Within DD-RSH-CAM, Na on Mo's site in 2H-MoSe2 in P63/mmc (remark: a further charge may be stable) is found to have a highest stable charge state of 0.00 e. the perovskite polymorph of PbTiO3 ((001) epitaxial film at a biaxial misfit strain of -2%, P4mm phase, pseudocubic axes chosen so that a ≤ b) was studied in GGA-PBEsol (remark: the same calculation in PBEsol on the r2SCAN+rVV10 structure missed its lab check), where its ε_∞,aa equals 7.45, its ε_∞ (E ∥ b) equals 7.45 and its high-frequency dielectric constant along c equals 6.92. A Ga atom (neighbours O at 1.88, 1.91 and 1.97 Å; nearest metal Ga at 2.81 Å; 1.73 Å from the defect) with the most spin in its sphere at an O vacancy (charge +1; the missing O was bonded to 3 Ga; nearest metals Ga at 1.7 Å, Ga at 2.3 Å, Ga at 3.1 Å, Ga at 3.3 Å and Ga at 3.6 Å) in amorphous Ga2O3 was studied in r²SCAN (remark: a learned potential made the glass; this form is never the stable one in HSE06), where its s-like net spin within the atom's PAW radius equals 0.210 electrons, its α minus β p-electron population in the atom's PAW sphere equals 0.143 electrons and its l = 2 spin population in the atom's PAW augmentation sphere equals -0.004 electrons. Within r²SCAN, a C_Al-N_O pair in α-Al2O3 (charge 0, atom: O with 1 C at 1.36 Å and 2 Al at 1.97 to 2.21 Å, 1.4 Å from the defect) is found to have a ground-state Bader charge of O of -1.40 e and an O Bader charge variation ΔQ with respect to the perfect lattice of 0.27 e. a slab model of the orthorhombic Pca21 HfO2 (111) surface (free-standing, 3 cation layers) (in-plane variable-cell relaxation, area A taken as cut, bare surfaces, polar axis ∥ [001]) was studied in r2SCAN+rVV10 (remark: not checked against measurements; the k-mesh can miss a band edge), where its electron affinity from the bulk CBM at the positive polar surface equals 1.70 eV and its electron affinity (EA) based on the bulk conduction band edge, on the face with negative polarisation charge equals 3.09 eV. Within harmonic transition-state theory on optB88-vdW//rev-vdW-DF2, the reaction Al(C2H5)Br* → AlBr* + C2H5* on Al-terminated γ-TiAl(110) (remark: the same calculation in rev-vdW-DF2 missed its lab check on barriers) is found to have a log10 of the forward rate constant in s⁻¹ at 200 °C of 8.0, a log10 of the forward rate constant in s⁻¹ at 300 °C of 8.7, a log10 of the forward rate constant in s⁻¹ at 400 °C of 9.2 and a log₁₀(k_−1/s⁻¹), reverse step, per site with θ = 1 for each reacting adsorbate, T = 300 °C of 11.4. the dissociative (e,2e) reaction of gas-phase ReOCl2 leading to neutral ReCl2 and the O⁺ ion was studied in ωB97M-V//ωB97X-D3(BJ) (remark: not checked against measurements), where its thermochemical onset at 0 K equals 20.23 eV. an O vacancy in a stack of orthorhombic Hf0.5Zr0.5O2 between W(001) electrodes (in Hf0.5Zr0.5O2 (orthorhombic), d = 6.5 Å from the outer electrode plane at interface 2, bonded neighbors 2 Hf + 1 Zr, 7.5x10^13 cm^-2) was studied in HSE (remark: one site in one model), where its charge state at the electrode Fermi level equals 2 e, its electron transfer to the electrode from the defect (QTAIM/Bader), number of electrons equals 0.53 and its shortest cross-vacancy distance d_Hf–Zr equals 3.77 angstrom. Within RPBE, the S_Al defect in L12 Al3Sc (remark: not checked against measurements) is found to have a relaxation volume ΔV_rel of 3.0 Å³, a minimum dE_f/dε over defect orientations for biaxial tensile strain in the (001) plane of -63 meV/%, a largest (most positive or least negative) strain derivative of the formation energy among defect orientations, (001) biaxial tension of 53 meV/%, a dE_f/dε for uniaxial stress ∥ [100] (ε > 0 in tension, min. over orientations) of -74 meV/% and a strain derivative of the defect formation energy for uniaxial stress along [100] (tensile strain positive), maximum over defect orientations of 22 meV/%. Ni(CH3N(CH3)CH2C(CH3)O)* dissociating to Ni* + CH3N(CH3)CH2C(CH3)O* on NiSi(111) terminated by both Ni and Si was studied in rev-vdW-DF2 (remark: the barrier may be too low, as DFT didn't follow the whole path), where its r(Ni···N) of the scissile bond in the transition structure equals 3.01 angstrom, its TS imaginary mode frequency with a frozen slab (absolute value) equals 19 1/cm, its net charge on the adsorbate at the saddle point (Bader partitioning) equals -1.61 e and its ΔZPE‡ (forward) equals -0.05 eV. Within LAK on r2SCAN geometries, an O atom (bonded to 4 In; 2.71 Å from the defect) at an O vacancy (charge +2; the missing O was bonded to 3 In; nearest metals In at 1.9 Å, In at 2.3 Å, In at 2.4 Å, In at 3.1 Å and Ga at 3.2 Å) in amorphous In-Ga-O with In:Ga = 1:1 (remark: such values missed their lab check; a learned potential made the glass) is found to have a C_Q (e²qQ/h) of ¹⁷O of 2.51 MHz. Within HSE06 on r2SCAN geometries, an ordered alloy with As on 1 of 16 Si sites in Si in Fd-3m (neutral Si15As cell of symmetry F-43m, in tension along [111], other stresses relaxed) (remark: not checked against measurements; earlier instabilities weren't tested) is found to have an ideal strength in tension, estimated at the strain where the r2SCAN stress peaks of 18.4 GPa. Within LAK on r2SCAN geometries, an In atom (bonded to 5 O at 2.08 to 2.16 Å) in a-InGaZnO (In:Ga:Zn = 2:1:3) (melt-quench model no. 2, without defects) (remark: such values missed their lab check, which had only other elements; a learned potential made the glass) is found to have a quadrupole coupling constant C_Q of ¹¹⁵In of 150 MHz. CH3CH2C(O)CCCHCHC(a) → CH3CH2C(C)O(a) + CCHCHC(a) on the molybdenum (321) surface was studied in r2SCAN+rVV10//rev-vdW-DF2 (remark: the same calculation in rev-vdW-DF2 missed its lab check), where its activation barrier relative to the adsorbed reactant equals 0.99 eV. Within r2SCAN+rVV10, bis(ethylcyclopentadienyl)ruthenium adsorbed on a full inhibitor layer of 1,3-dimethylimidazol-2-ylidene (bound by IMe + H* → C5H9N2*; 0.7 per nm²) on a-SiO2 slab with 4.1 surface OH per nm² (supercell area of 1.45 nm²) (remark: not checked against measurements; one patch of a glass that a learned potential made; the slab has a lower form) is found to have a molecular ΔE_ads (negative for binding) of -1.01 eV. Within DD-RSH-CAM, the Mg_Al defect in wurtzite AlN in P6_3mc is found to have a nearest-neighbour Mg–N distance, charge state 0 of 1.98 angstrom, a Mg off-site displacement, q = 0 of 0.15 angstrom, a nearest-neighbour Mg–N distance, charge state -1 of 2.02 angstrom and a Mg off-site displacement, q = -1 of 0.01 angstrom. The reaction Ga-O + H2 → Ga-H + H-O of one molecule with one Ga-O bond in amorphous InGaZnO4 (lowest found in a search over such bonds) was studied in PBE0-D3(BJ) on r2SCAN+rVV10 geometries (remark: the same calculation in r2SCAN+rVV10 missed its lab check on reaction energies; a learned potential made the glass; the search is unsure in glasses with a metal; reducing the cations instead may be far more favourable), where its reaction energy ΔE referenced to the isolated molecule and the bare glass, negative if favorable equals -0.27 eV. Within r2SCAN on r2SCAN+rVV10 geometries, the reaction Si-C + H2 → Si-H + H-C of one molecule with one Si-C bond in a-SiCN:H with 39 at.% H (modeled as Si36N22C28H54) (one site chosen for a low-lying product: 1.89 Å bond, attacked Si with 1 H, 1 N and 2 C neighbors, leaving C with 1 H and 3 Si neighbors, angles to the bond 90°, 110° and 146°) (remark: barely checked against measurements; the glass is a bond-switching model; probably about 0.2 eV too low, to judge by coupled cluster on molecules) is found to have an E(TS) − E(free molecule) − E(empty glass) of 2.30 eV and an activation energy relative to the molecule's lowest-energy state next to the bond of 2.33 eV. The etch step *WOF3 + *F → WOF4(g) (the W is an adatom, and takes F from the terrace) on W(110) with 8.0 F/nm² on the terrace (cell area 1.13 nm²) was studied in transition-state theory on RPBE//r2SCAN+rVV10 (remark: not checked against measurements; the products lie above the transition state), where its log10 of the first-order rate constant k (s⁻¹) for crossing the barrier at 25 °C equals -2.9, its log10 of the first-order rate constant k (s⁻¹) for crossing the barrier at 250 °C equals 3.6 and its log10 of the first-order rate constant k (s⁻¹) for crossing the barrier at 600 °C equals 7.1. Within HSE06 on r2SCAN geometries, an O atom (bonded to 1 In and 2 Ga; to 2 In and 2 Ga without the defect; 3.82 Å from the defect) at an O vacancy holding two H (charge +2; as one H on metal and a hydroxyl; the missing O was bonded to 4 In; nearest metals In at 2.1 Å, In at 2.2 Å, In at 2.3 Å, In at 2.6 Å and In at 3.6 Å) in amorphous In-Ga oxide (In:Ga = 2:1) (remark: such values missed their lab check; a learned potential made the glass) is found to have a C_Q (e²qQ/h) of ¹⁷O of 5.01 MHz. A recoiling O atom in Si2N2O (sinoite structure, axes c < b < a, bonded to 2 Si, 200-atom cell at 0 K, kicked about 3° off [0-10], 100° from pointing at a bonded neighbour, one trajectory after a recoil of 13.1 eV) was studied in RPBE on r2SCAN geometries (remark: not checked against measurements), where its stored energy of the relaxed damage equals 6.70 eV. Within r2SCAN+rVV10, (Ca, Hf)-codoped w-AlN with Ca on 12.5% and Hf on 12.5% of cation sites (fully relaxed, one Al36Ca6Hf6N48 SQS, uniform switching through the layered hexagonal (P6_3/mmc) structure) is found to have an average anion displacement relative to the cations of 1.118 angstrom and an average dynamical charge per anion along the switching path of -3.02 e. An O atom (bonded to 3 Ga at 1.86 to 1.91 Å) (the lower in coupling of 2 such) in amorphous Ga-Zn-O with Ga:Zn = 2:1 (melt-quench model no. 2, without defects) was studied in HSE06 on r2SCAN geometries (remark: such values missed their lab check; a learned potential made the glass), where its C_Q (e²qQ/h) of ¹⁷O equals 5.54 MHz. Within ωB97M-V/SMD//B3LYP-D4, the intermediate in the aqueous cleavage of the Ge-Si bond of GeH2(SiH3)-SiH3 (a cluster model of SiGe) by water (helped by NH3) (3 further explicit waters, etchant at 1 mol/L, direct path with no adduct; at this point: with the bond broken and a new group on the center) is found to have a central Ge atomic charge (IAO) of 0.64 e, a net atomic charge of the leaving Si from IAO population analysis of -0.25 e and a Ge-O WBO (newly formed bond) of 0.72.